Computed values

[DFT (LDA)] Cd2Hg2SeSTe2 (Pm): calculated band-gap energy = 0.00 eV
[DFT-r2SCAN] Hg2Mg2Se3Te (P-4m2), +1.6% biaxial strain in the (100) plane, other dimensions held: lowest Γ-point phonon frequency excluding acoustic modes (imaginary reported as negative) = 14.63 1/cm
[MACE-MPA-0 (machine-learned potential)] Li2CdSnBr6 (R3), +0.75% biaxial strain in the (10-10) plane: ΔE vs. the undeformed cell = 0.358 meV per atom, avg. in-plane stress (+ = tension) = 0.268 GPa
[DFT-PBEsol] rhombohedral AlLaNiPt (R3m, #160): average DOS within approximately ±0.2 eV of the Fermi level = 0.579 states/eV per atom, average electron speed at the Fermi level = 4.593 10⁵ m/s, modulus of rigidity (Hill average) = 34.83 GPa, Young's modulus (Voigt–Reuss–Hill average) = 93.36 GPa, stiffness matrix element C11 = 168.9 GPa, stiffness matrix element C12 = 68.21 GPa
[r2SCAN+SOC] TaZrSi (Fmmm): enthalpy of formation = -0.71 eV/atom
[PBE0] KAgC2 (P4/mmm): calculated E_g (direct) = 4.336 eV
[PET-OMAD-S+D3(BJ) (machine-learned potential)] LiCuInAlTe2S2 (P1): polycrystalline transverse sound velocity = 2.011 km s⁻¹, Debye temperature from elastic constants = 235.3 K
[DFT-r2SCAN] tetragonal BrPSr₂ (I4₁/amd, #141): atomic volume = 31.5 A^3/atom
[PET-OMat-S (machine-learned potential)] tetragonal Ag₂Ti (I4/mmm, #139): lowest Γ-point phonon frequency excluding acoustic modes (imaginary reported as negative) = 141.6 1/cm
[DFT-r2SCAN] cubic ordered Co₂Si₀.₇₅Ge₀.₂₅ (Pm3̄m, #221): average DOS within approximately ±0.4 eV of the Fermi level = 1.150 states/eV per atom
[DFT-r2SCAN] cubic AuNi₂ (Fd3̄m, #227): unit-cell edge length a = 6.716 angstrom, D_calc = 13.79 g/cm³, mean nearest-neighbour distance = 2.511 angstrom
[SevenNet-l3i5 (machine-learned potential)] monoclinic In₂SSeTe (Cc, #9): atomic volume = 37.1 A^3/atom